Formula, Symmetry, Case, Functional, Remark, Result, experimental value
Na3ScCl6, R3, same cell size and shape as Na3LuCl6, PBEsol, doubtful, effective mass of electrons 5.80 m_0, -
Ag4Mg5Tl, P4/mmm, (001) plane strained biaxially by +3%, PBEsol, -, optical reflectivity at a wavelength of 589 nm 83.32 %; refractive index at 589 nm 1.028; absorption index k at 589 nm 4.533; refractive index at 193 nm 0.555; absorption index k at 193 nm 1.326, -
ZrAg5, P4/mmm, -, HSE06, doubtful: it includes the strain energy of another functional's geometry, formation energy from the elements 0.03 eV atom⁻¹, -
Ba2BiAsO6, Fm-3m, -, r²SCAN, -, reciprocal of the direction-averaged inverse hole effective mass 0.721 m_0; Voigt–Reuss–Hill shear modulus 71.41 GPa; VRH-averaged elastic modulus E 183.6 GPa; Poisson's ratio (Voigt–Reuss–Hill average) 0.285; polycrystalline longitudinal sound velocity 5.631 km/s, -
EuAuTeF, P4/nmm, -, PBEsol+U, -, cell volume per atom 21.2 Å³/atom, -
A15 Ti3Ir, -, uniaxially strained by +2.25% along [110], r²SCAN, -, mass per unit volume 8.897 g/cc; average nearest-neighbour interatomic distance 2.542 Å; smallest first-neighbour distance of iridium 2.648 Å; maximum distance from Ir to its first-shell neighbors 2.917 Å; average transverse strain -0.823 %, -
Rb2NaNF6, Fm-3m, -, HSE06, -, computed band-gap energy 4.25 eV, -
Rb3AlF6, I4/m, -, evGW@r2SCAN, -, computed lowest direct bandgap 11.46 eV, -
PbS, Cmcm, P = 6 GPa, HSE06, -, median photon energy hν for optical transitions 3.747 eV, -
Pd9NiAg2, P4/mmm, "biaxially strained by -3% in the (001) plane, cell otherwise fixed", TM, "doubtful: the k-mesh, or the interpolation on it, may be too coarse", magnetic moment per atom 0.13 μ_B/atom, -
ordered Mg0.5Cd0.5Te, Pmn2_1, -, PBEsol, -, ΔE relative to the Pmc21 configuration -0.744 meV atom⁻¹, -
Fe2PtNi9, Cmmm, -, PBEsol, -, electronic DOS in a window of about ±0.4 eV centered on the Fermi energy 1.097 states/eV per atom; spin polarization near the Fermi level -49.93 %; highest spin moment of any atom 2.818 μ_B, -
Mg2PbZnTe4, Pm, uniaxially strained by +1% along [100], TPSSh, -, lowest photon energy hν with α ≥ 10 μm⁻¹ 2.475 eV; optical reflectivity at a wavelength of 589 nm 28.21 %; refractive index at 589 nm 3.265; absorption index k at 589 nm 0.038; refractive index at 193 nm 1.672; absorption index k at 193 nm 2.151, -
CoRu2Ni2, I4mm, -, PET-OMat-S (machine-learned potential), -, lowest q = 0 optical phonon frequency ν_opt (minus sign if imaginary) 106.8 cm⁻¹, -
MnFe2Al3, P4/mmm, -, r²SCAN, doubtful: it relaxed to a cell whose proportions differ from the given one's by over 8%, electronic DOS in a window of about ±0.2 eV centered on the Fermi energy 0.702 states/eV per atom; spin polarization near the Fermi level -56.64 %; elastic constant C11 25.03 GPa; elastic constant C12 222.2 GPa; elastic constant C13 70.50 GPa; elastic constant C33 170.1 GPa, -
PbGe2Br6, C2/m, -, rSCAN, -, lowest photon energy hν with α ≥ 10 μm⁻¹ 3.440 eV; optical reflectivity at a wavelength of 589 nm 19.61 %; refractive index at 589 nm 2.590; absorption index k at 589 nm 0.000; refractive index at 193 nm 1.216; absorption index k at 193 nm 2.353, -
cubic perovskite SrFeO3, Pm-3m, spins up-up-down, PBEsol, -, highest spin moment of any atom 2.799 μ_B; relative energy ΔE (FM start = 0) 211.6 meV per Fe atom; electronic DOS in a window of about ±0.4 eV centered on the Fermi energy 0.431 states/eV per atom; spin polarization near the Fermi level -24.05 %, "SrFeO3 (cubic perovskite, Pm-3m): ordered moment 2.7 μB (for Fe, 77 K, stoichiometric, helical order)"
TiW8, I4/mmm, -, EAM (force field), -, elastic constant C44 149.6 GPa; Poisson's ratio (Voigt–Reuss–Hill average) 0.280; polycrystalline longitudinal sound velocity 5.144 km/s; polycrystalline transverse sound velocity 2.842 km/s; Debye temperature (elastic) 374.1 K, -
ordered ZnSn0.5Si0.5Sb2, I-4, -, optPBE-vdW, -, formation energy from the elements -0.01 eV atom⁻¹, -
TiMn2Fe5, I4/mmm, P = 5 GPa, r²SCAN, doubtful: it relaxed to a cell whose proportions differ from the given one's by over 8%, cell volume per atom 12.6 Å³/atom, -
Li2BaGeSTeSe2, Cm, -, MACE-MPA-0 (machine-learned potential), -, lowest q = 0 optical phonon frequency ν_opt (minus sign if imaginary) 48.95 cm⁻¹, -
IrAg7, Fm-3m, P = 3 GPa, LDA, -, electronic DOS in a window of about ±0.2 eV centered on the Fermi energy 0.406 states/eV per atom, -
PbNi2F6, P-31m, -, AM05, -, highest spin moment of any atom 1.633 μ_B, -
YNbSe4, I4_1/a, -, MACE-MPA-0+D3(BJ) (machine-learned potential), without LO-TO splitting, ω_max(Γ) 217 cm⁻¹, -
MgInAsSe, R3m, -, AFQMC, -, E_coh 3.288 eV atom⁻¹, -
Ca2PbCl6, P-31c, -, rev-vdW-DF2, -, reciprocal of the direction-averaged inverse hole effective mass 3.495 m_0; configurational energy relative to the ordered P-31m structure containing 67% unlike pairs -1.084 meV atom⁻¹, -
C8H20AsLiO4, C2/c, P = 3 GPa, rVV10, -, magnetic moment per atom 0.06 μ_B/atom, -
ZrNbGaC, P-6m2, -, PET-OMat-S (machine-learned potential), -, formation energy from the elements -0.66 eV atom⁻¹, -
CoNi7Si2Ge2, Pm, (010) plane strained biaxially by +2%, vdW-DF2, -, electronic DOS in a window of about ±0.4 eV centered on the Fermi energy 0.438 states/eV per atom, -
Ag12Ga3Au, Fmm2, -, HSE06, "doubtful: the average over energy may be far from the value at the Fermi level itself, and can even change the other way", electronic DOS in a window of about ±0.4 eV centered on the Fermi energy 0.253 states/eV per atom, -
AgIn4AlSe8, P-42m, -, MACE-MPA-0+D3(BJ) (machine-learned potential), -, formation energy from the elements -0.54 eV atom⁻¹, -
La2MnZnAs2S2, P-4m2, (100) plane strained biaxially by +1%, r²SCAN, -, highest spin moment of any atom 4.047 μ_B, -